Simulation summary

| Compound | Case | Functional | Remark | Stable charge state across the ZnO band gap [e] |
|---|---|---|---|---|
| an O vacancy near the interface of amorphous Al2O3 on ZnO(11-20) | 3.1 Å into the amorphous Al2O3 from interface 1, at a site bonded to 4 Al | HSE06 hybrid DFT | one site in one model; shallow levels aren't counted; a lower structure may be missing | 2 |